Computed values

the niobium vanadium oxide NbVO₅ (Ama2) (+3.6% biaxial strain in the (001) plane, other dimensions held) was studied in PBEsol, where its energy relative to the unstrained cell equals 23.73 meV/atom and its mean in-plane stress, positive in tension equals 5.045 GPa.
Within LDA, CdI2-type SiS₂ (P-3m1) (+3% biaxial strain in the (0001) plane) is found to have an energy relative to the unstrained cell of 22.93 meV/atom and a mean in-plane stress, positive in tension of 6.652 GPa.
Al₂PAs (P3m1) (+1.2% biaxial strain in the (0001) plane) was studied in r²SCAN, where its energy relative to the unstrained cell equals 3.638 meV/atom and its mean in-plane stress, positive in tension equals 2.211 GPa.
LiNbO3-type MgTiO₃ (R3c) (+2% uniaxial strain along [11-20], other dimensions held) was studied in PET-OMat-S (machine-learned potential), where its energy relative to the unstrained cell equals 3.721 meV/atom and its uniaxial stress, positive in tension equals 5.558 GPa.
Within r²SCAN, marcasite-type RuN₂ (+4.5% uniaxial strain along [001]) is found to have an energy relative to the unstrained cell of 19.76 meV/atom and a uniaxial stress, positive in tension of 15.07 GPa.
Cd3ZnSeTe3 (R3m) (-1.5% biaxial strain in the (10-10) plane) was studied in SevenNet-0 (machine-learned potential), where its energy relative to the unstrained cell equals 2.198 meV/atom and its mean in-plane stress, positive in tension equals -0.745 GPa.
Within PBEsol, the gallium aluminum nitride GaAlN₂ (P4/nmm) (+3% shear strain between [110] and [001]) is found to have an energy relative to the unstrained cell of 6.283 meV/atom and a shear stress of 7.572 GPa.
rutile OsO₂ (+5.4% shear strain between [110] and [001]) was studied in SevenNet-0 (machine-learned potential), where its energy relative to the unstrained cell equals 5.551 meV/atom and its shear stress equals 3.027 GPa.
Within PET-OMAD-S (machine-learned potential), the lead selenide PbSe₂ (I4/mcm) (+1.5% uniaxial strain along [100]) is found to have an energy relative to the unstrained cell of 0.703 meV/atom and a uniaxial stress, positive in tension of 0.538 GPa.
CdHg2ZnS4 (Cm) (-1% uniaxial strain along [100]) was studied in PBEsol, where its energy relative to the unstrained cell equals 0.532 meV/atom and its uniaxial stress, positive in tension equals -0.724 GPa.
Within r²SCAN, Sr₂SiF₈ (C2/m) (+3% uniaxial strain along [001], other dimensions held) is found to have an energy relative to the unstrained cell of 5.266 meV/atom and a uniaxial stress, positive in tension of 3.799 GPa.
the indium gallium aluminum antimonide InGa₂Al₃Sb₆ (P3m1) (-2% biaxial strain in the (11-20) plane) was studied in LDA, where its energy relative to the unstrained cell equals 8.354 meV/atom and its mean in-plane stress, positive in tension equals -2.329 GPa.